Within rev-vdW-DF2, rhombohedral Sb8S9 (space group R-3m, No. 166) (-1.6% uniaxial deformation along [1-100]) is found to have a volume of 25.0 A^3/atom.